MS0 run on Li2RaGeTe3Se (space group Cm) (remark: doubtful: it includes the strain energy of another functional's geometry) finished: ΔE_mix vs. I-42m Li2RaGeSe4 and I-42m Li2RaGeTe4 = 10.03 meV/atom
LAK run on Li2RaGeTe2Se2 (space group Fmm2) (remark: doubtful: it includes the strain energy of another functional's geometry) finished: ΔE_mix vs. I-42m Li2RaGeSe4 and I-42m Li2RaGeTe4 = 18.04 meV/atom